Calculated properties

r2SCAN gives CuP2 (copper diphosphide) [P21/c] a ⟨dNN⟩ (Cu site, 5-fold coordination) of 2.372 angstrom.